1. AlWO4 (Pmn21): DFT (PBEsol) shear modulus 71 GPa, Young's modulus 179 GPa
2. ordered MgW$_{0.5}$Mo$_{0.5}$N$_{2}$ (No. 187): HSE06 hybrid DFT calculated band gap 1.0 eV
3. BiScTe$_{3}$ (bismuth scandium telluride) (No. 15): r²SCAN+D4 net moment 0.0 μB/atom
4. Zr5Te4 (I4/m): r2SCAN meta-GGA width of the hyperbolic range of photon energy 0.00 eV, chroma C* 7, lightness L* 70, redness a* 4, yellowness b* 6, least plasma energy over polarisations 2.39 eV